First-principles data

Si-rich a-SiN:H with 13 at.% H (Si<sub>52</sub>N<sub>56</sub>H<sub>16</sub> model), reaction Si-H + H2O → Si-OH + H2 of one molecule with one Si-H bond, avg. over 3 typical bond sites | r²SCAN+rVV10 (remark: barely checked against measurements; the glass is a bond-switching model; probably about 0.2 eV too low, to judge by coupled cluster on molecules) | E<sub>TS</sub> (vs. free gas + empty glass) 1.36 eV | transition-state energy above the molecule's lowest state beside the bond 1.85 eV
an N vacancy near the interface of Si3N4 on Si(001), 2.1 Å into the amorphous Si3N4 from interface 1, total charge +2, reaction: H in the N vacancy → the vacancy + H on a nearby anion | r²SCAN + transition-state theory with a kT/h prefactor (remark: one path at one site in one model; the products have a lower arrangement; not checked against measurements) | zero-point-corrected log10 of the reverse reaction rate in s⁻¹ at 125 °C 5.8 | zero-point-corrected log10 of the reverse reaction rate in s⁻¹ at 400 °C 8.9